According to r²SCAN+rVV10, a surface In atom (bonded to 5 O, and to N of the adsorbate; 1.0 Å below the adsorbate-free surface's top heavy atom; one of 2 alike) beside intact adsorbed HfCp(NMe2)3 on bare bixbyite In2O3(111) (coverage 0.56 per nm²) (remark: at best metastable, as a reacted form is lower) has a shortest In-O bond distance of 2.15 Å, a longest In–O bond length of 2.31 Å and an In–N bond length to the adsorbate of 2.32 Å.